When [WOCl(OH)4]²⁻ in aqueous solution (octahedral, S = 1/2) is calculated with B3LYP-D4/C-PCM with no outer waters, the W-Cl distance is 2.575 Å, the W–O(oxido) bond length is 1.758 Å, the shortest W–OH bond length is 1.982 Å and the max. tungsten–hydroxide bond length r(W–OH) is 2.078 Å.